DFT results

| Compound | Space group | Theory | Remark | Total magnetic moment per atom [μB/atom] | measured |
|---|---|---|---|---|---|
| Na<sub>3</sub>ZnGaO<sub>4</sub> | #7 | r2SCAN meta-GGA | - | 0.00 | - |
| Dy<sub>3</sub>Y<sub>2</sub>Pd<sub>2</sub>Pb | #121 | r2SCAN meta-GGA | 4f moments left out | 0.00 | - |
| X1-Tm<sub>2</sub>SiO<sub>5</sub> | - | r2SCAN meta-GGA | 4f moments left out | 0.00 | - |
| ZrCu<sub>2</sub>As<sub>2</sub> | #164 | r2SCAN meta-GGA | - | 0.00 | - |
| PbSiO3 | Pnma | r2SCAN meta-GGA | - | 0.00 | - |
| LiBiTeO<sub>6</sub> | #149 | r2SCAN+rVV10 | - | 0.00 | - |
| trigonal Cs2ThI6 | P-3m1, no. 164 | r2SCAN+rVV10 | - | 0.00 | - |
| Pd3BiH | Pm-3m | r2SCAN+rVV10 | - | 0.00 | - |
| LiLa<sub>2</sub>VO<sub>6</sub> | #148 | r2SCAN meta-GGA | - | 0.00 | - |
| EuO | Fm-3m | HSE06 hybrid DFT | - | 3.50 | saturation moment per atom = 3.45 μB |
| LaRuSi | #129 | r2SCAN meta-GGA | - | 0.00 | - |
| RaSr<sub>2</sub>TeO<sub>6</sub> | #146 | DFT (PBEsol) | - | 0.00 | - |
| LiCl·H2O | Amm2 | r2SCAN meta-GGA | - | 0.00 | - |
| Cr<sub>3</sub>GaB<sub>4</sub> | #47 | r2SCAN meta-GGA | the magnetic order is undecided | 0.00 | - |
| PaON | #129 | r2SCAN+D4 | - | 0.00 | - |
| LiGaSnS<sub>4</sub> | #82 | r2SCAN+rVV10 | - | 0.00 | - |
| La<sub>7</sub>Ni<sub>9</sub> | #221 | r2SCAN meta-GGA | - | 0.00 | - |
| WTe2 | Pnma | r2SCAN+D4 | - | 0.00 | - |
| LaRu2Al3 | P6/mmm | r2SCAN meta-GGA | the magnetic order is undecided | 0.11 | - |
| GaHf<sub>11</sub>N<sub>12</sub> | #38 | r2SCAN meta-GGA | - | 0.00 | - |
| YNb3O3 | Pm-3m | r2SCAN meta-GGA | - | 0.00 | - |
| BiCuO<sub>2</sub> | #166 | r2SCAN meta-GGA | - | 0.00 | - |
| Ni<sub>2</sub>AuSn<sub>4</sub> | #166 | r2SCAN meta-GGA | - | 0.00 | - |
| Ni<sub>2</sub>Ir<sub>2</sub>Pt | #139 | r2SCAN meta-GGA | - | 0.00 | - |
| SrPt | #63 | DFT (PBE) | - | 0.00 | - |
| Ba<sub>2</sub>Pt<sub>2</sub>BBr<sub>2</sub> | #139 | r2SCAN meta-GGA | - | 0.00 | - |
| TiSiAs | #129 | r2SCAN meta-GGA | - | 0.00 | - |
| ZnBe<sub>2</sub>O<sub>3</sub> | #9 | r2SCAN meta-GGA | - | 0.00 | - |
| CuGaAl | R-3m | r2SCAN meta-GGA | - | 0.00 | - |
| YbAuZn | #62 | r2SCAN meta-GGA | - | 0.00 | - |
| ordered Ba<sub>0.5</sub>Sr<sub>0.5</sub>YPd<sub>2</sub> | #25 | r2SCAN meta-GGA | - | 0.00 | - |
| ReB<sub>2</sub> | #194 | r2SCAN meta-GGA | - | 0.00 | - |